crystal	space group	case	method	remark	result
α-gallium nitride	-	Fe dopant on a Ga site (FeGa), charge -1, spin 2, about Cs symmetry, nucleus: Ga with 4 N at 1.90 to 1.97 Å, 3.18 Å from the atom with the most spin	DD-PBE0 on HSE06 geometries	-	quadrupole coupling eQVzz/h of ⁶⁹Ga -12.6 MHz; net spin on the atom (in its Voronoi cell) 0.006 electrons
β-Ga2O3	C2/m	Ni on Ga's site, charge 0, spin 1/2, on the Ga site with 6 O at a mean 2.00 Å, about C1 symmetry, nucleus: Ga with 6 O at 1.90 to 2.12 Å, 3.04 Å from the atom with the most spin	HSE	-	quadrupole coupling eQVzz/h of ⁶⁹Ga 13.7 MHz; field-gradient asymmetry η 0.50; net spin on the atom (in its Voronoi cell) 0.000 electrons; net s spin on the atom (in its PAW sphere) -0.001 electrons
InGaZnO4	P2/m	Zn on Ga's site, Ga and Zn ordered in rows, charge +1, spin 1, about Cs symmetry, nucleus: Ga with 5 O at 1.85 to 2.15 Å, 1.93 Å from the atom with the most spin, mean of 2 alike	DD-PBE0 on HSE06 geometries	the sign means little, as η is near 1	quadrupole coupling eQVzz/h of ⁶⁹Ga 18.4 MHz